Computed values

With PBEsol, we obtain for the band of the antisymmetric deformation of CH3 bonded to C (mixed with the scissor of CH2 bonded to C and N; antisymmetric deformation of CH3 bonded to N; 7 modes per cell) at the reacting site after the step Si-H* + Hf(NEtMe)4 → Si-Hf(NEtMe)3* + HNEtMe on Si(100)-(2×1), with one H on each dimer atom (1.2 nm² cell) (remark: the product may have lower forms) an intensity-weighted band center in the harmonic approximation of 1406 cm-1.
Calculations on the band of the C-C stretch of CH bonded to two C and Hf (mixed with the skeletal bend at Hf bonded to five C, two N and O; the lower in wavenumber of 2 such; one mode per cell) at the reacting site before the step O-H* + O-Hf(C5H5)(NMe2)2* → (O)2Hf(C5H5)(NMe2)* + HNMe2 (earlier: HfCp(NMe2)3 binds at O-H and loses NMe2 as HNMe2) on amorphous SiO2 with 4.1 OH per nm² (1.5 nm² cell) with rev-vdW-DF2 (remark: such values missed their lab check in r2SCAN+rVV10; one small patch, and a learned potential made the glass) yield a band position (harmonic approximation) of 1124 cm-1.